Computed values

crystal  symmetry  system  functional  remark  result
ZnN2F2  C2/m  at 2 GPa  rVV10  -  lowest ω$_{opt}$(Γ) (< 0 if imaginary) 77.03 cm⁻¹
ordered CaSe$_{0.8}$Te$_{0.2}$  Immm  -  DFT (r2SCAN)  without LO-TO splitting  highest Γ-point phonon frequency 242 cm⁻¹
Cd$_{2}$Sn$_{2}$SeTe$_{3}$  R3m  -  MACE-MPA-0 (machine-learned potential)  -  G$_{H}$ 13.27 GPa; Young's modulus (Voigt–Reuss–Hill average) 35.70 GPa; C$_{11}$ 59.11 GPa; C$_{12}$ 31.43 GPa; C$_{13}$ 27.82 GPa; C$_{33}$ 54.61 GPa
Ir$_{7}$Ga  Fm$\bar{3}$m  -  DFT (r2SCAN)  -  near-Fermi-level density of states (DOS, window half-width ≈ 0.2 eV) 0.841 states/eV per atom